Compound; Case; Method; Remark; Minimum center–ligand bond length r(Te–C) [Å]; Maximum Te–C distance (central atom to ligand) [Å]; C–Te–C valence angle [deg]
gaseous TeMe2⁻; doublet, anion of: dimethyltellurium; ωB97X-D3(BJ); the ion is at best metastable; 2.157; 2.621; 79